Computed values

Q: What does r²SCANh give for Dy2SnS5 (Pbam) (remark: 4f levels left out)?
A: The theoretical lowest direct bandgap is 1.10 eV and the theoretical band gap including spin-orbit coupling is 1.05 eV.

Task: estimate the hybrid DFT (HSE06) result for AuZn2BO4 (I-42m).
Answer: theoretical lowest direct bandgap 1.86 eV, density ρ 7.86 g/cm3 and energy relative to the most stable decomposition products 226 meV per atom